| Crystal | Symmetry | Functional | Resistivity at 300 K of a square wire 8 nm wide in r2SCAN [μΩ cm] |
|---|---|---|---|
| Mg10N | P-3m1, No. 164 | r²SCAN | 16.3 |
| HfBeSi | P6_3/mmc, No. 194 | r²SCAN | 56.7 |